According to LDA, RbCuSe (I4/mmm, #139) (remark: doubtful: it includes the strain energy of another functional's geometry) has a heat of formation of -0.55 eV atom⁻¹.